Simulation summary

compound	space group	method	remark	mixing energy relative to TiCo$_{2}$Al and NbCo$_{2}$Al in the Fm$\bar{3}$m structure [meV/atom]
Ti$_{3}$NbCo$_{8}$Al$_{4}$	#221	PBEsol	doubtful	0.220